Simulation summary

Within r²SCAN+rVV10, Al,Ge-codoped m-Hf$_{0.5}$Zr$_{0.5}$O$_{2}$ (P21/c), 12.5% Al and 6.25% Ge per cation site, compensating V_O on 3.12% of O sites (zero stress, one Hf$_{13}$Zr$_{13}$Al$_{4}$Ge$_{2}$O$_{62}$ special quasirandom structure (SQS)) is found to have an effective coordination number around Al of 4.8, a mean bond length around Al of 1.876 Å, an effective coordination number around Hf of 6.4, a mean bond length around Hf of 2.111 Å, an effective coordination number around Zr of 6.4 and a mean bond length around Zr of 2.124 Å.
A C atom (bonded to H, 2 C and Pt, and to Si of the surface) of intact adsorbed Pt(MeCp)Me3 on clean CoSi$_{2}$(111) surface with Si–Co–Si trilayer termination (at a coverage of 0.91/nm²) was studied in RPBE ΔSCF on r²SCAN+rVV10 geometries (remark: not checked against measurements), where its core-level C 1s binding-energy shift (relative to C bonded to H, 2 C and Pt in gaseous Pt(MeCp)Me3, 1.41, 1.43 and 2.33 Å from its heavy neighbours, after adding the adsorbate-free surface's work function) equals -0.31 eV.
the reaction H2* + F* → HF* + H* on Ru(0001) precovered with 5.9 I per nm² (simulation cell of 1.02 nm² in the surface plane) was studied in rev-vdW-DF2 (remark: the barrier may be too high, as the path starts above the reactants' lowest state), where its breaking H–H bond length in the transition state equals 0.99 Å, its hydrogen-fluorine distance in the activated complex (bond being formed) equals 1.26 Å, its transition-state imaginary-mode wavenumber with immobile slab atoms, sign dropped equals 728 cm-1, its transition-state net Bader charge of the adsorbate equals -0.52 e and its ZPE(TS) − ZPE(reactant state) equals -0.03 eV.
The Pt interstitial in anatase TiO$_{2}$ (space group I4$_{1}$/amd, No. 141) (under the most favourable growth conditions for the dopant, Δμ_Pt = 0 eV relative to the elemental phase) was studied in r²SCAN with HSE06 band edges (remark: a lower state may be missing; not checked against measurements), where its formation energy (charge +3, Fermi level at VBM) equals -3.82 eV and its formation energy (charge +2, Fermi level at VBM) equals -2.59 eV.
Within ωB97M-V/SMD//B3LYP-D4, Si–O bond cleavage in SiF$_{3}$-OSi(OSiH$_{3}$)$_{3}$ (a cluster model of SiO$_{2}$) by HF$_{2}$⁻ in aqueous solution (associative attack at 1 molar etchant, with 3 more water molecules included explicitly) (remark: this method missed its lab check; no saddle was found, so a constrained structure stands in for it) is found to have a ΔE‡_el (separated reactants → TS1, Si-F bond formation) of -38.0 kJ mol⁻¹ and a ΔE$_{elec}$ of TS4 (Si–O cleavage) vs. separated reactants of -108.1 kJ mol⁻¹.
Within r²SCAN+rVV10, a surface Rh atom (bonded to H and 9 Rh, and to C of the adsorbate; 0.1 Å above the adsorbate-free surface's top heavy atom) beside reacted CH2 (split into CH (on Rh) and H (on Rh)) on pristine Rh(111) (at a coverage of 1.01/nm²) (remark: other products may be lower) is found to have a d(Rh–H) of 1.84 Å, a length of the shortest rhodium–rhodium bond of 2.66 Å, a length of the longest rhodium–rhodium bond of 2.77 Å and a Rh–C bond length to the adsorbate of 1.97 Å.
gaseous SnCl2(AsH3)⁻ (doublet, in loosely held pieces, anion of: (arsine)dichlorotin) was studied in ωB97X-D3(BJ), where its Hirshfeld charge of the tin atom equals -0.07 e, its Hirshfeld (stockholder) charge of each Cl atom equals -0.40 e, its integrated spin density on the Sn atom (Hirshfeld partitioning) equals 0.78 and its Hirshfeld spin population per Cl atom equals 0.05.
Ru(EtCp)2 adsorbed on α-cristobalite SiO2(101) with 2.4 OSiMe3 and 2.4 OH per nm² (coverage 0.61 per nm², intact) was studied in rev-vdW-DF2//r²SCAN+rVV10 (remark: not checked against measurements; one of several forms of this termination), where its adsorption energy (negative if bound) equals -0.60 eV.
Within DFT (r2SCAN), a Zn atom (bonded to 3 O; to 4 O without the defect; 1.85 Å from the defect) at an O vacancy (charge 0; the missing O was bonded to 2 In and 2 Zn; nearest metals Zn at 1.6 Å, Zn at 1.9 Å, In at 2.1 Å, In at 2.5 Å and Ga at 3.4 Å) in non-crystalline In–Ga–Zn oxide with [In]:[Ga]:[Zn] = 2:1:1 (remark: such values missed their lab check; a learned potential made the glass) is found to have a ⁶⁷Zn quadrupolar coupling constant C_Q of 10.5 MHz and a quadrupolar asymmetry parameter η$_{Q}$ of 0.68.
the Langmuir–Hinshelwood step Al(N(CH$_{3}$)$_{2}$)* + H* → Al* + HN(CH$_{3}$)$_{2}$* on CoAl(110) (Al/Co termination) was studied in rev-vdW-DF2 (remark: the saddle is only one stage's, and another may be higher; DFT didn't follow the whole path), where its d(Al–N) at the transition state for the bond being cleaved equals 3.61 Å, its nitrogen-hydrogen distance in the activated complex (bond being formed) equals 1.03 Å, its transition-state imaginary-mode wavenumber with immobile slab atoms, sign dropped equals 94 cm-1, its transition-state net Bader charge of the adsorbate equals 0.79 e and its ZPE(TS) − ZPE(reactant state) equals 0.13 eV.
the reactant complex of the gas-phase reaction HfCpCl3 + SiCl(OSiH3)3 → HfCl4 + Si(OSiH3)3(cyclo[CHCHCHCHCH]) (singlet; second reactant: a molecular model of a chloride; surface modeled: silica) was studied in r²SCAN-D4//ωB97X-D3(BJ) (remark: not checked against measurements), where its enthalpy relative to the separated reactants at 298 K equals -21.1 kJ mol⁻¹.
Sb incorporated on the Al sublattice in alpha-Al$_{2}$O$_{3}$ (space group R$\bar{3}$c, No. 167) (charge state 0) was studied in DFT (r2SCAN) (remark: such values missed their lab check), where its O 1s binding-energy shift from the defect-free crystal in the initial-state approximation (average of 3 atoms 2.1 Å from the defect center) equals -0.25 eV, its O 1s binding-energy shift from the defect-free crystal in the initial-state approximation (average of 3 atoms 2.2 Å from the defect center) equals 0.17 eV, its O 1s binding-energy shift from the defect-free crystal in the initial-state approximation (average of 3 atoms 3.1 Å from the defect center) equals 0.15 eV, its O 1s binding-energy shift from the defect-free crystal in the initial-state approximation (average of 2 atoms 3.2 Å from the defect center) equals 0.10 eV and its O 1s binding-energy shift from the defect-free crystal in the initial-state approximation (average of 3 atoms 4.2 Å from the defect center) equals -0.25 eV.
Within DFT (PBEsol), Y-doped wurtzite GaN with Y on 8.33% of cation sites (single-domain (0001) epitaxial film, 0% biaxial strain, alloy modeled by one Ga$_{44}$Y$_{4}$N$_{48}$ SQS) (remark: the same calculation in r2SCAN+rVV10 missed its lab check) is found to have a piezoelectric charge constant d$_{33}$,f of a clamped film, perpendicular to the film plane of 3.51 pm/V.
Within hybrid DFT (HSE06), an oxygen divacancy (V$_{\mathrm{O}}$–V$_{\mathrm{O}}$) in tetragonal HfSiO$_{4}$ (space group I4$_{1}$/amd, No. 141) (charge +1, spin 1/2, about C2v symmetry, nucleus: Hf with 7 O at 2.03 to 2.25 Å, 3.67 Å from the atom with the most spin, mean of 2 alike) is found to have a net unpaired spin inside the atomic Voronoi polyhedron of 0.100 electrons, a l = 0 projected spin population in the atom's PAW sphere of 0.001 electrons, a N$_{p}$↑ − N$_{p}$↓ in the atom's PAW sphere of 0.003 electrons and a d contribution to the site's PAW-sphere spin magnetisation of 0.042 electrons.
Zr incorporated on the Si sublattice in β-Si$_{3}$N$_{4}$ (space group P6$_{3}$/m, No. 176) (M$_{tot}$ = 1 μ_B at q = -1, M$_{tot}$ = 0 μ_B at q = -2) was studied in DD-r²SCAN (remark: such values missed their lab check), where its reorganization energy in charge state -1, from the optimized geometry of charge state -2 equals 1.60 eV, its electron–phonon coupling strength (Huang–Rhys factor) in charge state -1, from the geometry of charge state -2 equals 32, its ħΩ (charge -1, -1/-2 configuration coordinate) equals 46 meV, its reorganization energy in charge state -2, from the optimized geometry of charge state -1 equals 1.18 eV, its electron–phonon coupling strength (Huang–Rhys factor) in charge state -2, from the geometry of charge state -1 equals 22 and its ħΩ (charge -2, -1/-2 configuration coordinate) equals 48 meV.
Within PBE0-D3(BJ), the gas-phase reaction GaH3 + HF → GaH2F + H2 (remark: not checked against measurements; the barrier from the reactants' complex may be much higher) is found to have a single-step enthalpy of the transition state relative to separated reactants at 298 K of 9.5 kJ mol⁻¹ and an entropy of activation at 298 K and 1 bar (elementary step, from separated reactants) of -123 J/(mol K).
Within r²SCAN + Boltzmann transport with a constant mean free path, tetragonal Pd$_{5}$TlSe (space group P4/mmm, No. 123) (r2SCAN lattice parameters and atomic positions) (remark: this method missed its lab check) is found to have an ordinary R$_{H}$ at 295 K (H ∥ a, low-field limit, negative if electron-like) of -3.69 ×10⁻¹⁰ m³/C, a 295 K low-field ordinary Hall coefficient (B along c, electrons negative, holes positive) of -3.96 ×10⁻¹⁰ m³/C and a 295 K ordinary Hall coeff. (low field, avg. over directions, − for electrons, + for holes) of -3.78 ×10⁻¹⁰ m³/C.
polar orthorhombic HfO$_{2}$ doped with 75% Zr (cation-site basis), dopant-ordered by filling adjacent cation planes perpendicular to the Pca2_1 c axis in turn (stress-free conditions, Zr$_{24}$Hf$_{8}$O$_{64}$ computational cell, concerted polarization reversal of the whole cell via the tetragonal state) was studied in DFT (LDA) (remark: not checked against measurements), where its barrier height for polarization switching equals 46.2 meV per formula unit, its energy difference between the reversed and initial states at fixed dopant positions equals 0.0 meV per formula unit and its switched charge density along c divided by two (P$_{s}$) equals 56.5 μC cm⁻².
Within r²SCAN-D4/SMD//B3LYP-D4, the GeH(SiH$_{3}$)$_{2}$-GeH$_{3}$/HF$_{2}$⁻ etch reaction (SiGe cluster model, Ge-Ge bond breaking, aqueous) (3 additional explicit water molecules, 1 M etchant, direct pathway without adduct formation) (remark: this method missed its lab check; the change with temperature is unreliable; ωB97M-V's barriers for Ge and SiGe are far above those from measured etch rates) is found to have a log10 of the per-bond transition state theory rate in s⁻¹ at 80 °C in 1 M etchant of -13.3.
Within CCSD(T)//ωB97X-D3(BJ), gaseous GeCl(OH)3 (name: chlorotrihydroxygermane) (remark: not checked against measurements) is found to have a VIE of 12.02 eV, an adiabatic ionisation potential (AIP) of 11.18 eV, an electron affinity E(optimized neutral) − E(optimized anion) of 0.73 eV and an anion VDE of 3.17 eV.
Ag segregant at the Σ11 (332)[1$\bar{1}$0] STGB in fcc Cu (solute replacing Cu at 1.1 Å from the GB plane, coverage of 1 atom per 1.20 nm²) was studied in DFT (r2SCAN) (remark: this method missed its lab check), where its segregation energy from substitutional solution in bulk copper (negative when the solute is bound) equals -0.27 eV.
interstitially incorporated Ag in amorphous SiO$_{2}$ (charge q = +2, E$_{F}$ − E$_{VBM}$ = E$_{g}$/2, mean of the per-cell minimum-energy sites) was studied in DD-PBE0 on r²SCAN geometries (remark: not checked against measurements; a learned potential made the glass; an electronic state is unsure; this method may prefer other sites), where its solution energy referenced to the isolated Ag atom equals 3.36 eV.
a freestanding (111)-oriented Hf$_{0.5}$Zr$_{0.5}$O$_{2}$ thin film 5 cation layers thick, cut from the ferroelectric orthorhombic Pca2_1 phase (spontaneous polarization along c, Hf/Zr/Hf/Zr plane sequence, top and bottom surfaces each with 1 NH$_{3}$ added per 45 Å²) was studied in PBEsol on r²SCAN+rVV10 geometries (remark: not checked against measurements; includes the effect of the field from its faces' net charge), where its slab energy in excess of the bulk crystal and free NH$_{3}$ at 0 K, divided by the total area of both surfaces equals 0.867 J m⁻², its relative energy ΔE taking the bulk m-phase (P21/c) and isolated NH$_{3}$ at 0 K as zero equals 300.9 meV per cation and its [E(slab + n NH$_{3}$) − E(bare slab) − n E(NH$_{3}$)]/n equals -1.369 eV.
gaseous MoCl3(NCMe) (name: (acetonitrile)trichloromolybdenum) was studied in ωB97X-D3(BJ), where its Hirshfeld spin population on the acetonitrile ligand equals 0.11.
Shear displacement of 1/2[1$\bar{1}$0] across the (110) slip plane in cubic TaC (space group Fm$\bar{3}$m, No. 225) (ε$_{∥}$ = +2% (biaxial, in-plane, tension positive)) was studied in PBEsol on r²SCAN geometries (remark: not checked against measurements), where its unstable SFE with out-of-plane relaxation only equals 1687 mJ/m².
interstitially incorporated Hf in amorphous Ta$_{2}$N (initially placed in the largest voids and relaxed, averaged over sites) was studied in RPBE on r²SCAN geometries (remark: not checked against measurements; a learned potential made the glass; the glass settled further at some sites), where its solution energy relative to bulk Hf equals -0.43 eV.
The reaction O-[C4H12NSi]* + HfCp(NMe2)3 → O-Hf(C5H5)(NMe2)2* + [C4H12NSi]NMe2 (HfCp(NMe2)3 = (cyclopentadienyl)tris(dimethylamido)hafnium) at a full inhibitor layer of bis(dimethylamino)dimethylsilane (bound by SiMe2(NMe2)2 + H* → SiC4H12N* + C2H7N; 1.7 per nm²) on a-HfO$_{2}$ with an OH site density of 6.7 sites/nm² (1.19 nm² supercell, gas pressure 10 Pa) was studied in transition-state theory on optB88-vdW//r²SCAN+rVV10 (remark: not checked against measurements; a higher saddle may lie on the way; an unconfirmed saddle; one patch of a glass that a learned potential made; other bonds change too; with estimated vibrations), where its log₁₀ of the net reaction rate per surface site (s⁻¹) at 150 °C, side reactions ignored equals -20.5, its log₁₀ of the net reaction rate per surface site (s⁻¹) at 250 °C, side reactions ignored equals -17.9 and its log₁₀ of the net reaction rate per surface site (s⁻¹) at 350 °C, side reactions ignored equals -16.2.
an O vacancy holding one H in amorphous In-Ga-Zn oxide (In:Ga:Zn = 1:4:1) (charge -1, with H bonded to Ga at 1.60 Å, In at 2.12 Å, and 2.51 Å from the nearest O) was studied in DFT (r2SCAN) (remark: a learned potential made the glass; this method's wavenumbers just missed their lab check), where its harmonic ν$_{max}$ of H equals 1791 cm-1 and its q$_{Bader}$(H) equals -0.45 e.
Within r²SCAN+rVV10, a short-circuited metal-insulator-metal stack (metal: Al(111), insulator: wurtzite GaN(0001)) (8 cation planes thick, fcc Al strained to fit the film, single domain) (remark: not checked against measurements; an electrode reconstructed; an interface reacted) is found to have a P$_{⊥}$ (E = 0, mid-film structure, vs. layered hexagonal) of 134.1 μC cm⁻² and a through-thickness strain in the middle of the film relative to bulk strained to the same in-plane lattice of -0.1 %.
Within ωB97M-V//ωB97X-D3(BJ), the gas-phase dissociation RuF(CO)3⁺ → Ru(CO)3⁺ + F (remark: not checked against measurements) is found to have an energy of dissociation at 0 K of 3.46 eV.
Within DFT (PBEsol), the asymmetric 50.1° grain boundary (2 -3 0)/(-2 8 -7) (Σ39) in fcc Ir (remark: not checked against measurements) is found to have a γ$_{GB}$ of 2.04 J m⁻².
Within DFT (r2SCAN), an In atom (neighbours O at 2.08, 2.12, 2.14, 2.23 and 2.25 Å; nearest metal Ga at 3.09 Å; 5.1 Å from the defect) at an O vacancy (charge +1; the missing O was bonded to 3 Ga; nearest metals Ga at 1.8 Å, Ga at 2.2 Å, Ga at 2.2 Å, Ga at 2.7 Å and Ga at 3.4 Å) in amorphous In-Ga oxide (In:Ga = 1:5) (remark: not checked against measurements; a learned potential made the glass; this method's Ga and In couplings were 30 to 70% too small in two measured radicals; the isotropic part lacks core polarization; this form is never the stable one in HSE06) is found to have an isotropic ¹¹⁵In HFCC of 86.9 MHz, a principal value of A(¹¹⁵In) with the smallest magnitude of 85.5 MHz, an intermediate-magnitude principal value of the ¹¹⁵In hyperfine tensor of 85.8 MHz and a principal value of A(¹¹⁵In) with the largest magnitude of 89.4 MHz.